Simulation summary

We ran rev-vdW-DF2//r²SCAN+rVV10 on the ligand transfer F* + Al(CH3)2(OCH3) → OCH3* + AlF(CH3)2, which hands OCH3 to a top Li atom (originally bonded to 5 F) on (100) surface of LiF (A = 1.18 nm² per surface cell) (remark: not checked against measurements) and found that its adsorption energy before reaction (negative if bound) is -1.27 eV, its ΔE_rxn (separated reactants → separated products) is 0.44 eV, its energy of the adsorbed products relative to the separated reactants, before desorption is -0.69 eV and its desorption energy of the product molecule is 1.13 eV.
We ran HSE06 hybrid DFT on Bi on Si's site next to interstitial N in diamond cubic Si (Fd-3m) (charge +1, spin 1/2, about Cs symmetry, nucleus: Si with 1 N at 1.76 Å and 3 Si at 2.33 to 2.41 Å, 3.08 Å from the atom with the most spin) (remark: sensitive to the k-mesh; the isotropic part lacks core polarization) and found that its ²⁹Si isotropic hf coupling (A_xx + A_yy + A_zz)/3 is -55.4 MHz and its anisotropic ²⁹Si hyperfine constant b (A∥ = a + 2b) is -3.37 MHz.